DFT results

Mg3Ni4O8 in R-3m was studied in r²SCAN, where its largest atom-resolved magnetic moment equals 1.65 μ_B, its saturation magnetization equals 0.00 T and its FM stabilisation energy against the most favourable competing order equals -7 meV per magnetic atom. BiTaO<sub>4</sub> (bismuth tantalum oxide) in I4<sub>1</sub>/a, no. 88 was studied in r2SCANh, where its heat of formation equals -2.3 eV per atom.